First-principles data

| Formula | Symmetry | System | Functional | Result |
|---|---|---|---|---|
| rhombohedral ZnCN<sub>2</sub> | R-3m | [1-100] axis strained uniaxially by -2% | HSE06+BSE | binding energy of the lowest direct exciton 0.499 eV; refractive index at 589 nm with excitons 2.224 |
| tetragonal Pd<sub>5</sub>CuIn<sub>4</sub> | P4/mmm | - | PET-OMat-S (machine-learned potential) | shear modulus (Hill average) 28.07 GPa; Young's modulus (Hill average) 77.85 GPa; elastic constant C11 126.3 GPa; elastic constant C12 108.8 GPa; elastic constant C13 105.3 GPa; elastic constant C33 138.6 GPa |